A Hf–N defect pair (Hf_In–N_O) in bixbyite indium(III) oxide (No. 206) (ground-state configuration in each charge state) was studied in HSE06 (remark: the pair may not be bound; the supercell may bias an open shell's anisotropy; not checked against measurements), where its lowest principal value of the elastic dipole (positive if it expands the crystal) (charge +1, Fermi level at the valence band top) equals 0.4 eV, its middle principal value of the elastic dipole (positive if it expands the crystal) (charge +1, Fermi level at the valence band top) equals 1.3 eV and its highest principal value of the elastic dipole (positive if it expands the crystal) (charge +1, Fermi level at the valence band top) equals 3.3 eV. the gas-phase dissociative electron attachment e⁻ + Pt(MeCp) → Pt⁻ + MeCp was studied in CCSD(T)//ωB97X-D3(BJ) (remark: not checked against measurements), where its thermochemical threshold energy at 0 K equals 0.58 eV. An ordered monolayer of the sulfonic acid C10H5F17O3S (R-SO3H → RSO3* + H*, R = 1H,1H,2H,2H-perfluorodecyl, H* on a surface anion) on ZrO₂(1̄11) (monoclinic, clean surface) was studied in BEEF-vdW on rev-vdW-DF2 geometries (remark: not checked against measurements; a small difference, which magnifies errors), where its reaction energy per added molecule (on going from 2.25 to 3.38 per nm², negative if favourable) equals -2.6 eV. the first transition state in the aqueous cleavage of the Si-C bond of Si(OSiH3)2(OH)-CH3 (a cluster model of a low-k organosilicate) by OH⁻ with N(CH3)4⁺ (3 further explicit waters, etchant at 1 mol/L, its parts already together, associative path; at this point: Si-O forms) was studied in B3LYP-D4/C-PCM, where its Si-C distance (bond to the leaving group) equals 1.856 Å, its magnitude of the imaginary frequency equals 125 cm-1, its Si-O distance (forming bond) equals 2.464 Å and its angle between the forming bond and the bond to the leaving group equals 82 degrees. the reaction Ir(acac)(CO)2* → Ir(CH3C(O)CC(CH3)O)(CO)2* + H* on Ir(111) precovered with 11.2 Al per nm² (1.61 nm² cell, acac: acetylacetonate) was studied in RPBE//rev-vdW-DF2 (remark: the surface itself rearranges; a bond is so stretched that an adsorbate may be little more than its pieces; the layer rearranges into a higher form than its reference, and a lower one may exist; it may split as it lands; the barrier may be far too high, as the path may not begin at the reactant's lowest pose; the search may have missed a lower arrangement of the layer; the barrier may be too low, as DFT didn't follow the whole path), where its activation barrier from the adsorbed reactant equals 1.74 eV. A W–vacancy defect pair (W_Hf–V_Hf) in monoclinic hafnia (N↑ − N↓ equivalent to 1 μB at q = -1 and 0 μB at q = -2) was studied in r2SCAN (remark: one charge is never the lowest (negative U); this method missed its lab check), where its transition level above valence band (-1/-2) equals 0.74 eV and its transition level below conduction band (-1/-2) equals 3.84 eV. the protolytic ligand substitution of ZrCl₄(g) with CH₃CH(CH₃)OH(g) that produces Zr(CH₃CH(CH₃)O)Cl₃(g) and releases HCl(g) was studied in transition-state theory with Eckart tunneling on PW6B95-D3(BJ)//ωB97X-D3(BJ) (remark: the same calculation in ωB97M-V missed its lab check on rates), where its log10 of the rate constant in cm³ molecule⁻¹ s⁻¹ (100 °C, high-pressure limit) equals -14.6, its log10 of the rate constant in cm³ molecule⁻¹ s⁻¹ (200 °C, high-pressure limit) equals -14.7, its log10 of the rate constant in cm³ molecule⁻¹ s⁻¹ (300 °C, high-pressure limit) equals -14.6 and its log10 of the rate constant in cm³ molecule⁻¹ s⁻¹ (400 °C, high-pressure limit) equals -14.6. Within harmonic transition-state theory on rev-vdW-DF2, Al(CH₃)₂Cl₂* → Al(CH₃)₂Cl* + Cl* on Al/Cu-terminated θ-CuAl₂(101) (remark: this method missed its lab check on barriers) is found to have a log10 of the forward rate constant in s⁻¹ (200 °C) of 9.6, a log10 of the forward rate constant in s⁻¹ (300 °C) of 10.1, a log10 of the forward rate constant in s⁻¹ (400 °C) of 10.4 and a log10 of the backward rate constant in s⁻¹ (300 °C, per site at unit coverages) of 6.8. Within LDA, Mg/W co-substituted Pca2₁ Hf₀.₅Zr₀.₅O₂ (Mg on 3.12% of cation sites, W on 3.12% of cation sites) (all stresses relaxed to zero, one SQS model Hf₁₅Zr₁₅MgWO₆₄, homogeneous (not domain-wall) switching with polar and spacer layers swapped) (remark: not checked against measurements; the band's highest image may be no saddle; another path to the same state is lower) is found to have a switching barrier of 124.1 meV per formula unit. A Sn–vacancy defect pair (Sn_In–V_In) in cubic indium(III) phosphide (No. 216) (in the q = -2 charge state) was studied in r2SCAN (remark: such values missed their lab check, which had only other elements; one k-point can split like atoms by about 0.3 eV), where its initial-state P 2p binding-energy shift from the perfect crystal (one atom 4.4 Å from the defect's centre) equals 0.01 eV, its initial-state In 3d binding-energy shift from the perfect crystal (mean over 2 atoms 4.5 Å from the defect's centre) equals -0.62 eV, its initial-state In 3d binding-energy shift from the perfect crystal (mean over 4 atoms 5.4 Å from the defect's centre) equals -0.64 eV and its initial-state In 3d binding-energy shift from the perfect crystal (one atom 6.1 Å from the defect's centre) equals -0.61 eV. Within HISS, an N dangling bond (backed by three Ga) near the interface of Al2O3 on GaN(0001) (1.1 Å into the GaN from interface 2, the N face, (000-1), of GaN against Al2O3, total charge 0, reaction: N• + H2 → N-H + H) (remark: one path at one site in one model; the dangling bond's spin starts on another atom; not checked against measurements) is found to have a reaction energy from separated reactants to separated products of -0.31 eV. Within r2SCAN, an interstitial H atom in MgZn₇Se₈ (No. 216) (alloy with an ordered atomic arrangement) is found to have a Bader charge of the H atom (defect charge +1) of -0.10 e and a Bader charge of the H atom (defect charge -1) of -0.60 e.